Computed values

- near-interface Si_C defect in SiO₂/4H-SiC(11̄00), site coordinated to 4 Si in the 4H-SiC layer, at a distance of 0.7 Å from interface 1: HSE06 hybrid DFT (remark: one site in one model; one charge is only metastable; includes a wider rearrangement of the stack; this method missed its lab check) vertical charge transition level (charge +4 to +3) above the valence-band maximum of 4H-SiC 0.41 eV, lattice relaxation energy following the vertical +4 → +3 transition 0.79 eV, mass-weighted atomic displacement on charge capture or emission, ΔQ (+4/+3) 2.3 amu^½ Å